* cubic Ca6ZrSe8 [Fm-3m]: PET-OMAD-S (machine-learned potential) (remark: without LO-TO splitting) highest-frequency Γ mode without LO–TO splitting 255 1/cm
* Cd3Hg2Te5 [Imm2]: r²SCAN (remark: without LO-TO splitting) highest-frequency Γ mode without LO–TO splitting 148 1/cm